| formula | case | theory | remark | ¹⁷O quadrupole coupling constant (C_Q) [MHz] | EFG tensor asymmetry |
|---|---|---|---|---|---|
| amorphous InGaZnO4 cooled from the melt at 3 K/ps | O atom (bonded to 2 Ga and 1 Zn; 3.10 Å from the defect) at interstitial H (charge +1; as a hydroxyl; nearest metals Ga at 2.3 Å, Zn at 2.4 Å, Zn at 2.5 Å, Ga at 2.6 Å and Zn at 3.2 Å) | DFT-r2SCAN | such values missed their lab check; a learned potential made the glass | 4.65 | 0.16 |